Calculated properties

Calculations on the (001) face of CoSi₃P₃ (P2₁, No. 4) (Si-terminated, with SiP beneath) with DFT (r2SCAN) yield a filled surface states above valence top of 0.76 eV, an empty surface states below conduction bottom of 0.40 eV and a tensile surface stress averaged over directions of -0.7 N/m. With DFT (r2SCAN), we obtain for the (110) face of Gd₂ZrO₅ (Cmcm, No. 63) (terminated by 2 O, with O beneath) a filled surface states above valence top of 0.22 eV and a tensile surface stress averaged over directions of 1.0 N/m. With r²SCAN+U, we obtain for the (001) surface of UV3O10 (P-1) (ending in O over O) a filled surface states above valence top of 0.52 eV and a tensile surface stress averaged over directions of 1.1 N/m. With r²SCAN+rVV10, we obtain for the (100) face of NdSBr (P2₁/c, No. 14) (Br-terminated, with Nd beneath) (remark: 4f levels left out) a filled surface states above valence top of 0.10 eV and a tensile surface stress averaged over directions of 0.3 N/m. Calculations on the (101) surface of Rb2RuO4 (Pnma) (ending in 2 O over Rb) with DFT (r2SCAN) yield a filled surface states above valence top of 0.55 eV, an empty surface states below conduction bottom of 0.24 eV and a tensile surface stress averaged over directions of 0.1 N/m. With DFT (r2SCAN), we obtain for the (01-11) surface of Er2O2Se (P-3m1) (ending in O over Er) (remark: 4f levels left out) a filled surface states above valence top of 0.20 eV and a tensile surface stress averaged over directions of 1.7 N/m. With DFT (r2SCAN), we obtain for the (101̄) face of CsCeF₅ (P2₁/c, No. 14) (terminated by 3 F, with 2 F, F, CsCeF₃, Cs₂Ce₂F₂, CsCeF₃, F, 2 F and 2 F beneath) a filled surface states above valence top of 0.34 eV, an empty surface states below conduction bottom of 0.28 eV and a tensile surface stress averaged over directions of 0.2 N/m. Calculations on the (101) surface of AgZn2AlS4 (I-42m) (ending in half a plane of Ag over S) with DFT (r2SCAN) yield a filled surface states above valence top of 0.20 eV and a tensile surface stress averaged over directions of -0.2 N/m. With r²SCAN+U, we obtain for the (001) face of BaCoTeO₆ (C2, No. 5) (terminated by half a layer of Ba, with 3 O beneath) a filled surface states above valence top of 0.11 eV and a tensile surface stress averaged over directions of -0.5 N/m. Calculations on the (110) face of manganese metasilicate (C2/c, No. 15) (O-terminated, with Mn beneath) with r²SCAN+U yield a filled surface states above valence top of 0.34 eV and a tensile surface stress averaged over directions of 2.1 N/m. With DFT (r2SCAN), we obtain for the (112) face of Ca₃ZnO₄ (P4/mmm, No. 123) (CaO-terminated, with CaZnO₂ beneath) a filled surface states above valence top of 0.35 eV and a tensile surface stress averaged over directions of 0.2 N/m. Calculations on the (010) surface of ferruccite (NaBF4) (Cmcm) (ending in 2 F over NaB) with DFT (r2SCAN) yield a filled surface states above valence top of 0.15 eV, an empty surface states below conduction bottom of 0.15 eV and a tensile surface stress averaged over directions of 0.4 N/m. Calculations on the (111) surface of Lu2O3 (Ia-3) (ending in 3 O over 3 O and 3 O) with DFT (r2SCAN) yield a filled surface states above valence top of 0.40 eV, an empty surface states below conduction bottom of 0.35 eV and a tensile surface stress averaged over directions of 1.1 N/m. Calculations on the (1̄12) face of NaTbP₂S₆ (P1̄, No. 2) (terminated by half a layer of S, with half a layer of S and S beneath) with DFT (r2SCAN) (remark: 4f levels left out) yield a filled surface states above valence top of 0.12 eV and a tensile surface stress averaged over directions of 0.0 N/m. Calculations on the (101̄4) face of rhombohedral lanthanum chromite (O-terminated, with LaCrO beneath) with r²SCAN+U yield a filled surface states above valence top of 0.18 eV, an empty surface states below conduction bottom of 0.53 eV and a tensile surface stress averaged over directions of 1.0 N/m. Calculations on the (101̄1) face of scandium carbodiimide (R3̄c, No. 167) (CN₂-terminated, with N beneath) with DFT (r2SCAN) yield a filled surface states above valence top of 0.84 eV and a tensile surface stress averaged over directions of 0.2 N/m. With DFT (r2SCAN), we obtain for the (011̄) face of α-gadolinium pyrosilicate (O-terminated, with O and GdO beneath) a filled surface states above valence top of 0.38 eV, an empty surface states below conduction bottom of 0.45 eV and a tensile surface stress averaged over directions of 1.0 N/m. Calculations on the (100) face of Y₂P₄O₁₃ (C222₁, No. 20) (terminated by half a layer of O, with 2 O beneath) with DFT (r2SCAN) yield a filled surface states above valence top of 2.08 eV, an empty surface states below conduction bottom of 2.08 eV and a tensile surface stress averaged over directions of 0.7 N/m. Calculations on the (101̄1) face of KSmS₂ (R3̄m, No. 166) (terminated by half a layer of K, with S beneath) with r²SCAN+rVV10 (remark: 4f levels left out) yield a filled surface states above valence top of 0.19 eV and a tensile surface stress averaged over directions of 0.3 N/m. Calculations on the (010) face of lithium hydrogen sulfate (P2₁/c, No. 14) (terminated by Li (out of LiO), with O (out of LiO) and O beneath) with r²SCAN+rVV10 yield a filled surface states above valence top of 0.16 eV and a tensile surface stress averaged over directions of 0.1 N/m. Calculations on the (10-10) surface of Ba2InRuO6 (P-3m1) (ending in BaO (out of Ba2InRuO) over 2 O, BaInRu (out of Ba2InRuO) and O) with DFT (r2SCAN) yield a filled surface states above valence top of 0.28 eV, an empty surface states below conduction bottom of 0.14 eV and a tensile surface stress averaged over directions of 0.9 N/m. Calculations on the (100) surface of Cr4GeS8 (F-43m) (ending in 2 S over 2 S and 2 Cr) with DFT (r2SCAN) yield a filled surface states above valence top of 0.12 eV and a tensile surface stress averaged over directions of 0.9 N/m. With r²SCAN+rVV10, we obtain for the (110) face of Cd₇ZnTe₈ (F4̄3m, No. 216) (Te-terminated, with half a layer of Cd₄Te₂ and Cd₃ZnTe₄ beneath) a filled surface states above valence top of 0.14 eV and a tensile surface stress averaged over directions of 0.3 N/m. With DFT (r2SCAN), we obtain for the (110) face of Tb₂CuGe₄O₁₂ (P1̄, No. 2) (O-terminated, with GeO, O and O beneath) (remark: 4f levels left out) a filled surface states above valence top of 0.22 eV and a tensile surface stress averaged over directions of 0.2 N/m. With DFT (r2SCAN), we obtain for the (01-12) surface of Ga3AlO6 (R-3) (ending in 2 O over 2 Ga) a filled surface states above valence top of 1.02 eV, an empty surface states below conduction bottom of 0.20 eV and a tensile surface stress averaged over directions of 0.6 N/m. Calculations on the (001) face of Y₃VO₅(OH)₃ (P2₁/m, No. 11) (terminated by 2 O, with 3 H beneath) with r²SCAN+U yield a filled surface states above valence top of 0.15 eV, an empty surface states below conduction bottom of 0.11 eV and a tensile surface stress averaged over directions of 2.2 N/m. Calculations on the (110) face of gallium phosphate (C222₁, No. 20) (GaO-terminated, with O beneath) with DFT (r2SCAN) yield a filled surface states above valence top of 0.29 eV, an empty surface states below conduction bottom of 0.14 eV and a tensile surface stress averaged over directions of -0.7 N/m. With DFT (r2SCAN), we obtain for the (010) surface of Ca2RhNbO6 (P21/c) (ending in 2 O over Ca) a filled surface states above valence top of 0.41 eV, an empty surface states below conduction bottom of 0.17 eV and a tensile surface stress averaged over directions of 0.3 N/m. Calculations on the (100) face of wurtzite-derived zinc silicon nitride (N-terminated, with ZnSi, N and N beneath) with DFT (r2SCAN) yield a filled surface states above valence top of 0.79 eV, an empty surface states below conduction bottom of 0.59 eV and a tensile surface stress averaged over directions of -1.3 N/m. With r²SCAN+rVV10, we obtain for the (001) face of barium hydroxide iodide (Pnma, No. 62) (I-terminated, with H beneath) a filled surface states above valence top of 0.45 eV, an empty surface states below conduction bottom of 0.19 eV and a tensile surface stress averaged over directions of 0.2 N/m. With r²SCAN+rVV10, we obtain for the (100) face of Ba₃GaS₄Br (Pnma, No. 62) (Br-terminated, with S beneath) a filled surface states above valence top of 0.66 eV, an empty surface states below conduction bottom of 0.27 eV and a tensile surface stress averaged over directions of -0.3 N/m. With DFT (r2SCAN), we obtain for the (110) face of cubic indium germanate (terminated by half a layer of O, with half a layer of InGe, half a layer of O and InGeO₃ beneath) a filled surface states above valence top of 0.33 eV and a tensile surface stress averaged over directions of 3.4 N/m.